r2SCAN+rVV10 with HSE06 band edges + a hydrogenic model with r2SCAN's band mass run on trigonal Te, Sb_Te center (remark: an unsure finite-size correction; spin-orbit coupling matters here, and is left out; this method missed its lab check) finished: E(0/−) - E_VBM = 0.00 eV, E_CBM - E(0/−) = 0.61 eV
PBE0-D3(BJ) run on gas-phase reaction CoCl2(NH2Me) → CoCl2 + MeNH2 finished: reactant Co-N distance to the leaving group = 2.063 Å, overall Wiberg-Mayer bond order between the leaving ligand and the rest of the complex = 0.31, relaxed bond stiffness (inverse compliance) of the bond being cleaved = 121 N/m, net Bader charge on the leaving group in the reactant = 0.15 e, unrelaxed electronic dissociation energy = 147 kJ/mol
transition-state theory on HSE06//r2SCAN+rVV10 with r2SCAN+rVV10's prefactor run on single Cu adatom on bare rutile TiO2(110) (remark: the same calculation in r2SCAN+rVV10 missed its lab check on barriers; the program warned about an electronic state; may depend on the cell and k-mesh; depends on the slab's thickness) finished: site-to-site jump frequency per path along the easiest direction at 25 °C = 12000 s⁻¹, site-to-site jump frequency per path along the easiest direction at 100 °C = 570000 s⁻¹, site-to-site jump frequency per path along the easiest direction at 250 °C = 4.7e+07 s⁻¹, site-to-site jump frequency per path along the easiest direction at 400 °C = 5.5e+08 s⁻¹
harmonic transition-state theory on rev-vdW-DF2 run on reaction H2* + F* → HF* + H* on Mo(110) precovered with 10.7 F per nm², supercell area of 1.12 nm² (remark: this method missed its lab check on clean surfaces' barriers; an adsorbed state may be short-lived; the layer has a lower arrangement that the search missed) finished: lg(k_rev/s⁻¹) at 300 °C, site-normalised, unit coverages = 7.8
r2SCAN on HSE06 geometries run on monoclinic ZrO2 (P21/c), Cu on Zr's site, charge -2, spin 1/2, about C1 symmetry, nucleus: O with 4 Zr at 2.14 to 2.26 Å, 4.41 Å from the atom with the most spin finished: ¹⁷O NQCC = -0.85 MHz, local spin population from Voronoi analysis = 0.007 electrons
RPBE ΔSCF on r2SCAN+rVV10 geometries run on pristine NiAl (110) facet, O atom (bonded to 2 Al and Ni of the surface; one of 3 alike) of reacted O3 (split into 3 × O (on Al and Ni)), 1.08 nm⁻² coverage (remark: not checked against measurements; other products may be lower) finished: O 1s core-electron binding energy shift (ΔCEBE) from O-bound O in O3 vapor, vacuum-referenced by adding the adsorbate-free surface's work function = -7.35 eV
HSE06 on r2SCAN geometries run on InGaZnO4 in a low-density amorphous state at 4.75 g/cm³, O atom (bonded to 2 In and 1 Zn at 1.91 to 2.10 Å), defect-free quenched configuration #8 (remark: such values missed their lab check; a learned potential made the glass) finished: ¹⁷O NMR quadrupolar coupling parameter C_Q = 3.91 MHz
r2SCAN+rVV10//rev-vdW-DF2 run on AlH2Br* → AlH2* + Br* on the Al-terminated Al3Ta(110) surface (remark: the same calculation in rev-vdW-DF2 missed its lab check) finished: forward activation barrier from the adsorbed reactant = 0.70 eV, apparent activation energy relative to the gas-phase reactant = -1.74 eV